First-principles data

compound, symmetry, method, volume [Å^3/atom]
Pt3Co3Al2, "Pmmm, #47", r²SCAN, 13.3